hexagonal La2O3 (space group P-3m1), vacancy of La, charge 0, spin 1/2, about C1 symmetry, nucleus: La with 7 O at 2.28 to 2.79 Å, 2.63 Å from the atom with the most spin; PBEsol on HSE06 geometries (remark: a lower, rearranged state exists; the state is in doubt; the isotropic part lacks core polarization); isotropic part of the ¹³⁹La hyperfine tensor: -7.20 MHz; axial component T of the ¹³⁹La A-tensor (A∥ = a_iso + 2T): 0.35 MHz